First-principles data

We ran r2SCAN meta-GGA on tetragonal LaTc₂Si₂B (P4/mmm) and found that its density of states at the Fermi energy is 0.30 per eV per atom.

When Ca2MgIn5 (I4/mmm) is calculated with r2SCAN meta-GGA, the density of states at the Fermi energy is 0.40 per eV per atom.

When monoclinic Pb₂Sn₃Se₆ (C2/m) is calculated with r2SCAN+rVV10, the density of states at the Fermi energy is 0.15 per eV per atom.

When orthorhombic Y₄PtGa₃ (Pmm2) is calculated with r2SCAN meta-GGA, the density of states at the Fermi energy is 0.80 per eV per atom.

When BaRhIrCu (R3m) is calculated with r2SCAN meta-GGA, the density of states at the Fermi energy is 0.63 per eV per atom.

When monoclinic Au₃Sn₂Sb (C2/c) is calculated with r2SCAN meta-GGA, the density of states at the Fermi energy is 0.39 per eV per atom.

When CrMnCo2 (P4/mmm) is calculated with r2SCAN meta-GGA, the density of states at the Fermi energy is 0.67 per eV per atom.

When orthorhombic Rb₂CrAs₂ (Ibam) is calculated with r2SCAN+rVV10, the density of states at the Fermi energy is 0.69 per eV per atom.

When cubic BaAuGe (P2₁3) is calculated with r2SCAN meta-GGA, the density of states at the Fermi energy is 0.29 per eV per atom.

When Ti2Ni9Ge (P4/mmm) is calculated with r2SCAN meta-GGA, the density of states at the Fermi energy is 0.20 per eV per atom.

We ran r2SCAN meta-GGA on Mn2C (Pnnm) and found that its density of states at the Fermi energy is 0.45 per eV per atom.

When tetragonal Zr₄GaSi (P4/mcc) is calculated with r2SCAN meta-GGA, the density of states at the Fermi energy is 0.77 per eV per atom.

We ran r2SCAN+rVV10 on tetragonal LaSnSe (P4/nmm) and found that its density of states at the Fermi energy is 0.51 per eV per atom.

We ran r2SCAN meta-GGA on orthorhombic CaMg₂Au₄ (Immm) and found that its density of states at the Fermi energy is 0.29 per eV per atom.

When MAB phase Mn₂AlB₂ is calculated with r2SCAN meta-GGA, the density of states at the Fermi energy is 0.36 per eV per atom.

We ran r2SCAN meta-GGA on orthorhombic ZrTiN (Pmmn) and found that its density of states at the Fermi energy is 0.61 per eV per atom.

We ran r2SCAN meta-GGA on Ba3SrNi (Pm-3m) and found that its density of states at the Fermi energy is 0.78 per eV per atom.

We ran r2SCAN+rVV10 on rhombohedral Sr₂RhCu (R3m) and found that its density of states at the Fermi energy is 0.59 per eV per atom.

When orthorhombic Ho₆Ni₂Ga (Immm) is calculated with r2SCAN meta-GGA, the density of states at the Fermi energy is 0.80 per eV per atom.

When rhombohedral RhTeS₂ (R3̄m) is calculated with r2SCAN meta-GGA, the density of states at the Fermi energy is 0.29 per eV per atom.

When orthorhombic VRhIrPt (Pmmm) is calculated with r2SCAN meta-GGA, the density of states at the Fermi energy is 0.75 per eV per atom.

We ran r2SCAN meta-GGA on orthorhombic WPd₂ (Immm) and found that its density of states at the Fermi energy is 0.55 per eV per atom.

We ran r2SCAN meta-GGA on rhombohedral BaMgPdAu (R3m) and found that its density of states at the Fermi energy is 0.28 per eV per atom.

We ran r2SCAN meta-GGA on orthorhombic Hf₄ZnGa₃ (Pmm2) and found that its density of states at the Fermi energy is 0.53 per eV per atom.

When tetragonal Sc₂MgBi (P4/mmm) is calculated with r2SCAN meta-GGA, the density of states at the Fermi energy is 0.14 per eV per atom.

We ran r2SCAN meta-GGA on monoclinic Sr₂ZnGeN (P2₁/m) and found that its density of states at the Fermi energy is 0.39 per eV per atom.

When tetragonal TaFe₂B₂ (I4/mmm) is calculated with r2SCAN meta-GGA, the density of states at the Fermi energy is 0.44 per eV per atom.

When tetragonal Pd₄AuZn₅ (P4/mmm) is calculated with r2SCAN meta-GGA, the density of states at the Fermi energy is 0.24 per eV per atom.

We ran r2SCAN meta-GGA on Ti4FeCo3 (P4/mmm) and found that its density of states at the Fermi energy is 0.53 per eV per atom.

When monoclinic Sc₂Mn₂Sn₂C (C2/m) is calculated with r2SCAN meta-GGA, the density of states at the Fermi energy is 0.37 per eV per atom.

When hexagonal TaWGe (P6̄2m) is calculated with r2SCAN meta-GGA, the density of states at the Fermi energy is 0.28 per eV per atom.

We ran r2SCAN meta-GGA on orthorhombic CaIrGa (Pnma) and found that its density of states at the Fermi energy is 0.43 per eV per atom.